- monoclinic As2Se3, Au at an interstitial site: DFT-HSE06 distance from the Au atom to its nearest neighbour, Se (charge +3) 2.52 Å, distance from the Au atom to its nearest neighbour, As (charge +1) 2.43 Å, distance from the Au atom to its nearest neighbour, As (charge -1) 2.44 Å